Formula & Symmetry & Theory & Remark & top zone-centre optical mode [cm⁻¹] \\
\hline
Zn4WO7 & F-43m & DFT-PBEsol & without LO-TO splitting & 801 \\